Simulation summary

compound, theory, remark, "log10 of the rate of crossing the barrier through the sheet in s⁻¹ (from where it lands, 25 °C)", "log10 of the rate of crossing the barrier through the sheet in s⁻¹ (from where it lands, 400 °C)"
"single Cl atom on free-standing monolayer 1H-MoS2 with two S vacancies, one per face, as close together as possible", transition-state theory on RPBE-D3(0) on r2SCAN+rVV10 geometries, "not checked against measurements; bonds of the sheet break open; rough, by a factor of ten or more; no tunnelling", -43.0, -12.1